First-principles data

Ge replacing In near the interface of an amorphous HfO2 layer on amorphous In3GaZn2O8 (within a-In3GaZn2O8, 0.7 Å beyond interface 2, first shell of 6 O) was studied in HISS (remark: one site in one model; one charge is only metastable; the glass itself may hold the carrier; the same calculation in HSE06 missed its lab check), where its thermodynamic transition level ε(+1/-1) relative to the valence band maximum of amorphous In3GaZn2O8 equals 3.88 eV and its thermodynamic transition level ε(0/-1) relative to the valence band maximum of amorphous In3GaZn2O8 equals 3.33 eV. Within HSE06 hybrid DFT, N on O's site with added H near the interface of amorphous Al2O3 on amorphous In3GaZn2O8 (0.1 Å into the amorphous In3GaZn2O8 from interface 1) (remark: one site in one model; the glass itself may hold the carrier; the passivant doesn't stay bonded at the defect; includes a wider rearrangement of the stack; its depth differs with its charge; this method missed its lab check) is found to have a thermodynamic transition level ε(+5/0) relative to the valence band maximum of amorphous In3GaZn2O8 of 1.80 eV.